wurtzite germanium carbide, Co at the Ge position, on 1 of 24 sublattice sites / PBEsol0 / calculated E_LUMO − E_HOMO 1.483 eV / total spin magnetic moment of the cell 1 μB / largest on-site spin moment 1.208 μB
ruthenium aluminide (RuAl) (R-3m), Ga at the Al position, 1-in-16 doping, with -1.5% equibiaxial strain parallel to (111) / SevenNet-l3i5 (machine-learned potential) / energy of substitution 0.83 eV
SnSeS, 2D sheet / DFT-PBE (remark: doubtful: it includes the strain energy of another functional's geometry) / E_form -0.36 eV/atom
ordered InTe0.5Se0.5 (R3m), 2D sheet, number of layers: 1 / HSE06@PBE (remark: doubtful) / VBM depth below vacuum 5.65 eV
SeS5 (P1) / PBE+D3(BJ) / E_form -0.06 eV/atom
(110)-oriented zinc-blende gallium nitride surface, film thickness 7.9 Å / HSE06@PBE / conduction band minimum below the vacuum level 3.87 eV; vs experiment: GaN (wurtzite, P63mc): electron affinity = 4.1 eV (298 K)
LuHf2Zr (P-6m2) / LAK / density of states within about 0.4 eV of the Fermi energy 0.786 states/eV per atom
TaMo2Cu2Al6 (Cm), neutral Ta-on-Mo antisite (next to 8 Al, 3 Cu and 1 Mo), 33-atom cell, μi = μi(pure element) / AM05 (remark: doubtful: it includes the strain energy of another functional's geometry) / formation energy E_f -0.05 eV
hexagonal-diamond Ge (P63/mmc), (11-20) surface, 4.0 Å film, hydrogen-capped / HSEsol / VBM depth below vacuum 5.90 eV
WMoS2Se2 (Cm), 2D sheet, thickness of 2 layers / PBE+D3(BJ) (remark: doubtful) / VBM depth below vacuum 5.14 eV
HfSn3S8 (R-3m) / DFT-r2SCAN / lattice parameter along the a axis 7.385 angstrom / lattice parameter c 17.99 angstrom
SnPtTeSSe2, 2D sheet / DFT-r2SCAN (remark: doubtful) / conduction band minimum below the vacuum level 4.48 eV
ordered ZnS0.6Se0.4 (Cm) / PBE+D3(BJ) / calculated max. energy gap near EF 1.369 eV / calculated E_LUMO − E_HOMO 1.369 eV
(110)-oriented Fe2CoNi surface (Pmmm), film thickness 6.2 Å / DFT-PBEsol / density of states within about 0.2 eV of the Fermi energy 0.940 states/eV per atom / spin polarization ratio near the Fermi energy -69.28 % / largest on-site spin moment 2.878 μB
(001)-oriented Zr2TiC3 surface (Immm), film thickness 4.9 Å / DFT-PBE / mean nearest-neighbour (NN) spacing 2.213 angstrom / extent of the slab's atomic coordinates along the surface normal 3.064 angstrom / shortest interatomic distance 2.194 angstrom
(100)-oriented YIr2Si2 surface (I4/mmm), film thickness 8.0 Å / DFT (LDA) / surface energy γ 2.45 J m⁻²